With DFT (r2SCAN), we obtain for AcTiO3 [Pm-3m, #221] a crystallographic density Dx of 8.42 g/cm^3, a formation energy ΔEcp relative to the most competing phases of 5 meV/atom, a cohesion energy of 6.84 eV/atom and a DOS at EF of 0.35 per eV per atom.
With DFT (r2SCAN), we obtain for Ca2SnO4 [Pbam, #55] a crystallographic density Dx of 4.79 g/cm^3, a formation energy ΔEcp relative to the most competing phases of -26 meV/atom and a cohesion energy of 5.42 eV/atom.
Calculations on Mg9Ni7Sn8 [F-43m, #216] with DFT (r2SCAN) yield a crystallographic density Dx of 5.63 g/cm^3, a formation energy ΔEcp relative to the most competing phases of 68 meV/atom, a cohesion energy of 3.29 eV/atom and a DOS at EF of 0.49 per eV per atom.
Calculations on Re5Tc2CN2 [P-6m2] with DFT (r2SCAN) yield a crystallographic density Dx of 16.58 g/cm^3, a formation energy ΔEcp relative to the most competing phases of 1 meV/atom, a cohesion energy of 6.89 eV/atom and a DOS at EF of 0.32 per eV per atom.
With optB86b-vdW, we obtain for CuBeTe2 [P-3m1, #164] a crystallographic density Dx of 5.69 g/cm^3, a formation energy ΔEcp relative to the most competing phases of 111 meV/atom and a DOS at EF of 0.65 per eV per atom.
With DFT (r2SCAN), we obtain for KLa4AsTe4 [R-3m] a crystallographic density Dx of 5.60 g/cm^3, a formation energy ΔEcp relative to the most competing phases of 13 meV/atom, a cohesion energy of 4.68 eV/atom and a DOS at EF of 0.37 per eV per atom.
Calculations on Mg2RhB6 [Pbam, #55] with DFT (r2SCAN) yield a crystallographic density Dx of 4.28 g/cm^3, a formation energy ΔEcp relative to the most competing phases of -20 meV/atom, a cohesion energy of 5.41 eV/atom and a DOS at EF of 0.07 per eV per atom.
With DFT (r2SCAN), we obtain for Sc3Hf3Pd2Al4 [F-43m, #216] a crystallographic density Dx of 7.31 g/cm^3, a formation energy ΔEcp relative to the most competing phases of 75 meV/atom, a cohesion energy of 5.05 eV/atom and a DOS at EF of 0.67 per eV per atom.
Calculations on C14 YRu2 with DFT (r2SCAN) yield a crystallographic density Dx of 9.14 g/cm^3, a formation energy ΔEcp relative to the most competing phases of -123 meV/atom and a cohesion energy of 5.89 eV/atom.
Calculations on HfN [P63/mmc] (no spin) with DFT (r2SCAN) yield a crystallographic density Dx of 13.66 g/cm^3, a cohesion energy of 7.39 eV/atom and a DOS at EF of 0.255 per eV per atom. In the lab, HfN (Fm-3m) shows a density of 14 g/cm³ (theoretical density). In the lab, HfN (NaCl type, Fm-3m) shows a cohesive energy of 7.99 eV per atom.
With r2SCAN+rVV10, we obtain for NaH2S3 [P1, #1] a crystallographic density Dx of 1.74 g/cm^3, a formation energy ΔEcp relative to the most competing phases of 34 meV/atom and a cohesion energy of 2.92 eV/atom.
With DFT (r2SCAN), we obtain for SrZr2ON2 [P-3m1, #164] a crystallographic density Dx of 6.35 g/cm^3, a formation energy ΔEcp relative to the most competing phases of 350 meV/atom, a cohesion energy of 6.21 eV/atom and a DOS at EF of 0.22 per eV per atom.